When TiPb2GeO6 [P4mm] is calculated with r²SCAN shifted to the HSE06 gap, the zero-frequency electronic refractive index is 2.30, the electronic contribution to the dielectric constant is 5.31, the n at 589 nm is 2.39, the long-wavelength birefringence is 0.029, the optical birefringence at 589 nm is 0.048 and the Abbe no. is 19. When C12H18N4 [P21/c] is calculated with r²SCAN+rVV10, the elastic tensor component C46 is -2.6 GPa. We ran DFT (r2SCAN) on Al6Mn6Hf [Imm2] and found that its elastic tensor component C11 is 275 GPa, its elastic tensor component C12 is 25.6 GPa, its elastic tensor component C13 is 29.5 GPa, its elastic tensor component C22 is 224 GPa, its elastic tensor component C23 is 51.4 GPa and its elastic tensor component C33 is 202 GPa. We ran DFT (r2SCAN) on Ga3Ru2La3 [C2/m] and found that its imaginary part of the dielectric constant due to interband transitions at 0.5 eV is 65, its imaginary part of the dielectric constant due to interband transitions at 0.75 eV is 49, its imaginary part of the dielectric constant due to interband transitions at 1 eV is 39, its imaginary part of the dielectric constant due to interband transitions at 1.25 eV is 30, its imaginary part of the dielectric constant due to interband transitions at 1.5 eV is 24 and its imaginary part of the dielectric constant due to interband transitions at 2 eV is 22. When NbUBaO6 [P-31c] is calculated with r²SCAN+U, the electron mass m* in the basal (ab) plane is 5.3 m_0. We ran DFT (r2SCAN) on TiZrTe [Pnma] and found that its bare plasma frequency ω_pl is 2.25 eV, its √⟨v_F²⟩ is 3.04 ×10⁵ m/s, its interconnect figure of merit ρλ is 32.8 ×10⁻¹⁶ Ω m², its smallest principal plasma frequency is 2.04 eV, its largest principal value of ω_p is 2.43 eV and its electrical resistivity times electron mean free path (ρ·λ) for transport along the best axis is 29.5 ×10⁻¹⁶ Ω m². We ran DFT (r2SCAN) on In2PdBa3 [C2/c] and found that its bare plasma frequency ω_pl is 1.85 eV, its √⟨v_F²⟩ is 2.83 ×10⁵ m/s, its interconnect figure of merit ρλ is 45.5 ×10⁻¹⁶ Ω m², its smallest principal plasma frequency is 1.19 eV, its largest principal value of ω_p is 2.69 eV and its electrical resistivity times electron mean free path (ρ·λ) for transport along the best axis is 24.3 ×10⁻¹⁶ Ω m². We ran r²SCAN+rVV10 on CuPd2Ba8 [C2/m] and found that its first-neighbor distance r(Pd–Pd) is 2.83 Å, its closest Ba–Cu contact distance is 3.08 Å and its closest Ba–Pd contact distance is 3.10 Å.